First-principles data

According to B3LYP-D4/C-PCM with 12 explicit outer waters, the monocation [ZrF(OH)$_2$(H$_2$O)$_4$]⁺ in water solution (pentagonal bipyramidal, S = 0) has a mean distance from zirconium to the coordinated fluorine atoms of 1.997 Å, an average Zr–OH bond length of 2.049 Å, an average zirconium–water bond length of 2.324 Å, a number of hydrogen bonds donated to outer-sphere water molecules of 10 and a number of solute–outer water hydrogen bonds with the solute as acceptor of 4.